Relaxed structures from a DFT study of Rh on Zr's site in HfZrO4 (P21)

They can include metastable forms and reference structures, such as a clean host or a free molecule. Learned potentials proposed many of the starting structures, and made any amorphous part.

A periodic cell (Hf16O64RhZr15, charge -4, atomic moments summing to 1 μB), relaxed in DD-RSH-CAM with forces of up to 0.10 eV/Å left:
96
Lattice="-0.0046 0 10.5321 10.0993 0 5.2652 -0.0023 10.1551 5.266" pbc="T T T"
O 1.925 0.036 2.057
O 2.919 3.388 3.483
O 5.21 1.284 3.846
O 0.144 6.408 3.791
O 0.099 1.221 3.994
O 7.832 0.779 4.515
O 2.834 5.821 4.535
O 2.863 0.72 4.587
Hf 3.861 2.542 5.06
Hf 6.225 0.002 5.439
Hf 1.134 0.067 5.408
Hf 1.189 5.064 5.438
O 2.133 8.172 5.856
O 2.211 3.282 6.019
O 7.231 3.251 5.993
O 9.777 1.153 6.399
O 4.888 6.323 6.405
O 4.866 1.257 6.456
O 4.878 3.798 6.735
O 2.157 0.732 7.2
O 7.204 0.701 7.185
O 2.179 5.773 7.201
O 7.237 5.786 7.193
Zr 6.225 7.591 7.722
Zr 1.217 7.665 7.686
Zr 6.215 2.503 7.756
Zr 1.184 2.559 7.771
Zr 3.815 10.144 8.048
Zr 8.988 0.062 8.055
Zr 3.84 5.044 8.117
Zr 8.961 5.013 8.059
O 7.892 3.248 8.613
O 2.939 8.25 8.593
O 7.902 8.36 8.596
O 2.872 3.22 8.686
O 5.176 1.24 9.096
O 0.155 1.309 9.143
O 5.191 6.341 9.057
O 0.135 6.39 9.064
O 0.178 8.883 9.317
O 5.217 8.901 9.345
O 0.257 3.835 9.356
O 5.216 3.799 9.409
O 10.089 3.961 9.512
O 7.819 0.771 9.786
O 2.797 5.905 9.784
O 7.838 5.871 9.814
O 2.829 0.662 9.858
Hf 8.953 2.526 10.347
Hf 3.846 7.612 10.35
Hf 8.896 7.59 10.341
Hf 3.796 2.443 10.475
Hf 6.243 5.027 10.713
Hf 1.156 5.134 10.75
O 2.196 8.431 11.207
O 7.228 8.362 11.211
O 7.33 3.311 11.284
O 2.535 3.781 11.326
O 4.902 6.333 11.635
O 4.976 1.227 11.693
O 9.926 6.32 11.679
O 9.904 1.326 11.794
O 9.846 8.806 11.91
O 9.976 3.826 12.04
O 4.869 8.874 11.964
O 5.027 3.795 12.063
O 7.251 0.704 12.425
O 2.173 5.999 12.442
Rh 2.114 2.081 12.494
O 7.26 5.828 12.45
Zr 6.227 7.598 12.983
Zr 1.148 7.697 12.971
Zr 6.29 2.512 13.053
Zr 3.758 4.997 13.26
Zr 8.938 5.085 13.322
Zr 3.842 10.147 13.319
Zr 8.904 0.042 13.355
O 7.966 3.288 13.922
O 2.859 8.366 13.86
O 7.898 8.357 13.872
O 5.174 6.328 14.303
O 0.131 8.924 14.589
O 5.22 8.862 14.595
O 5.293 3.788 14.665
O 7.877 5.844 15.091
Hf 3.86 7.556 15.575
Hf 8.908 7.633 15.582
Hf 8.979 2.582 15.702
Hf 6.229 10.118 15.939
Hf 6.241 5.038 15.982
Hf 1.109 10.108 15.994
O 7.242 8.342 16.494
O 9.926 6.452 16.966
O 9.798 3.934 17.066
O 4.852 8.852 17.204
O 9.898 8.964 17.182

A periodic cell (Hf16O64RhZr15, charge -5), relaxed in DD-RSH-CAM:
96
Lattice="-0.0046 0 10.5321 10.0993 0 5.2652 -0.0023 10.1551 5.266" pbc="T T T"
O 1.846 0.034 2.173
Zr 3.787 0.016 2.754
O 2.865 3.406 3.55
O 5.185 1.286 3.827
O 0.14 6.42 3.786
O 0.083 1.225 4.006
O 7.801 0.801 4.495
O 2.825 5.849 4.546
O 2.861 0.729 4.582
Hf 3.847 2.542 5.059
Hf 6.223 0.003 5.435
Hf 1.13 0.073 5.398
Hf 1.208 5.056 5.444
O 2.17 8.22 5.88
O 7.23 3.255 5.999
O 2.21 3.288 6.054
O 9.64 1.132 6.42
O 4.858 1.256 6.447
O 4.893 6.336 6.399
O 4.872 3.803 6.737
O 2.149 0.732 7.188
O 7.157 0.68 7.203
O 2.186 5.779 7.208
O 7.234 5.789 7.194
Zr 6.22 7.604 7.721
Zr 1.224 7.684 7.683
Zr 6.209 2.504 7.762
Zr 1.177 2.559 7.783
Zr 8.969 0.055 8.055
Zr 3.844 5.039 8.127
Zr 8.954 5.025 8.066
O 7.894 3.249 8.613
O 2.953 8.247 8.59
O 7.908 8.362 8.595
O 2.863 3.214 8.702
O 5.187 6.346 9.046
O 5.178 1.229 9.082
O 0.137 6.401 9.06
O 0.141 1.332 9.156
O 0.171 8.882 9.324
O 5.231 8.9 9.332
O 5.231 3.803 9.392
O 0.265 3.853 9.365
O 10.083 3.974 9.523
O 2.877 0.543 9.779
O 7.814 0.778 9.783
O 2.802 5.9 9.794
O 7.84 5.879 9.818
Hf 8.958 2.528 10.346
Hf 3.857 7.618 10.343
Hf 8.922 7.612 10.338
Hf 3.75 2.349 10.46
Hf 6.244 5.014 10.713
Hf 1.153 0.041 10.804
Hf 1.178 5.123 10.776
O 2.198 8.437 11.198
O 7.243 8.373 11.209
O 7.341 3.308 11.286
O 2.581 3.801 11.385
O 4.918 6.334 11.617
O 5.02 1.236 11.675
O 9.945 6.325 11.669
O 9.904 1.33 11.801
O 9.856 8.806 11.912
O 4.872 8.856 11.935
O 9.976 3.829 12.05
O 5.062 3.81 12.096
Rh 2.104 2.011 12.288
O 7.267 0.693 12.418
O 7.275 5.83 12.45
O 2.168 6.002 12.454
Zr 6.224 7.582 12.974
Zr 1.148 7.711 12.978
Zr 6.303 2.503 13.057
Zr 3.728 4.944 13.259
Zr 8.947 5.094 13.328
Zr 3.847 10.13 13.288
Zr 8.917 0.043 13.369
O 2.885 8.321 13.825
O 7.971 3.302 13.927
O 7.896 8.34 13.873
O 5.182 6.306 14.298
O 5.236 8.849 14.575
O 0.145 8.949 14.584
O 5.288 3.772 14.677
O 7.883 5.835 15.099
Hf 3.861 7.567 15.562
Hf 8.915 7.628 15.583
Hf 8.983 2.593 15.714
Hf 6.236 10.112 15.929
Hf 6.232 5.044 15.976
O 7.244 8.335 16.492
O 9.931 6.452 16.966
O 9.804 3.938 17.081
O 4.855 8.869 17.197
O 9.897 8.969 17.176
